## ScBiSe3 (space group Cm)
HLE17 results
theoretical bandgap: 1.65 eV

## NiFe2Se4 (space group C2/m), (001) surface, 10.4 Å film
PBEsol+DMFT results
largest lasting magnetic moment of any d shell in the paramagnetic regime: 2.616 Bohr magnetons
maximum instantaneous local moment of a d shell: 2.858 Bohr magnetons

## Hg2Ba (space group Imma)
HSEsol results
density of states within about 0.4 eV of the Fermi energy: 0.597 states/eV per atom

## HgCaO2 (space group P6_3/mmc), (11-20) face, film 7.1 angstroms in thickness
PBEsol results
surface energy per unit area: 0.60 J/m²

## A15 Nb3Ge (space group Pm-3n), Sc_Ge, 6.25% Sc doping
PBEsol results
density of states within about 0.4 eV of the Fermi energy: 1.041 states/eV per atom

## MoMn2Ga (space group Fm-3m), (110) surface, 4.1 Å film
BEEF-vdW results
remark: doubtful
work function φ: 4.49 eV

## Al2Zn2Ce (space group I4/mmm)
SevenNet-0 (machine-learned potential) results
volume: 19.2 Å³ per atom

## Co2Pd (space group I4/mmm), Cu substituting for Pd, 20% Cu
WC results
density of states within about 0.4 eV of the Fermi energy: 0.986 states/eV per atom
degree of spin polarisation around EF: -57.95 %
net spin magnetisation per cell: 17.97 Bohr magnetons
largest on-site spin moment: 1.735 Bohr magnetons

## GaAgSc (space group P6_3/mmc), (11-20) face, film 8.9 angstroms in thickness
r2SCAN results
mean nearest-neighbour (NN) spacing: 2.694 Å
vertical distance between the film's topmost and bottommost nuclei: 6.866 Å
shortest nearest-neighbor distance: 2.533 Å

## GaZr2 (space group P6_3/mmc), (10-10) face, film 8.3 angstroms in thickness
PBEsol results
surface energy per unit area: 2.07 J/m²

## TlRbI2 (space group R3m), (11-20) face, film 7.4 angstroms in thickness
HISS results
theoretical bandgap: 3.71 eV

## ScTiSnN (space group P63mc)
HSE06 results
theoretical bandgap: 0.00 eV

## NbKO3 (space group Amm2), Na_K, on 1 of 6 sublattice sites
PBEsol results
substitution energy E_sub: 0.31 eV

## SnAu2SrSe4 (space group I222), (100) face, film 10.2 angstroms in thickness
LDA results
theoretical bandgap: 0.00 eV

## Sn2TiS4Te2 (space group C2/m)
r2SCAN+D3(BJ) results
avg. distance from Te to its 3 NNs: 2.817 Å

## Cr2MnO8 (space group P-3), sheet, number of layers: 2
rVV10 results
largest on-site spin moment: 2.352 Bohr magnetons